Calculations on Ga2GeSe (space group I-42d, No. 122) with PBEsol yield a ρ of 5.062 g/cm3, an average nearest-neighbor distance ⟨d_NN⟩ of 2.463 Å, a lattice parameter a of 5.738 Å, a c-axis length of 11.60 Å and an average distance from Se to its 4 nearest neighbors of 2.560 Å.
Calculations on the (010) surface of CaNi2P4 (space group Fddd) (11.5 Å film) with WC yield a calculated bandgap energy of 0.0 eV.
Calculations on Mg2HgZn2Te5 (space group Imm2, No. 44) with HISS yield a calculated bandgap energy of 2.1 eV.
Calculations on the (110) surface of VPd2Cu (space group P4/mmm, No. 123) (9.6 Å thick film) with LDA yield a calculated bandgap energy of 0.0 eV.
With r2SCAN+rVV10, we obtain for the (10-10) surface of Ca3NiIn3Ge2 (space group P-62m, No. 189) (18.9 Å thick film) a work function φ of 3.3 eV.
Calculations on a film with its surfaces parallel to the (001) planes of Ir2Rh (ca. 11 Å thick, outermost rhodium exchanged for gold) with HSEsol yield a calculated bandgap energy of 0.0 eV.
Calculations on the (010) surface of MnFeB2 (space group Amm2, No. 38) (7.2 Å thick film) with HSE06 yield a calculated bandgap energy of 0.0 eV.
Calculations on an arsenic-on-sulfur substitution (2-fold site) in NaBS2 (space group R-3c, No. 167) (1-in-24 replacement) with HSE06 yield a substitution energy of 2.7 eV.